[optPBE-vdW] V₂AlO₆ [No. 12]: net moment = 0.11 μB per atom
[SCAN+rVV10] Ba₂NiO₂F₂ [No. 139]: net moment = 0.16 μB per atom
[r²SCAN] Mn₂Fe₂Ge₂N [No. 12]: net moment = 1.17 μB per atom
[HLE17] Ba₃Fe₂SnO₉ [No. 164]: net moment = 0.55 μB per atom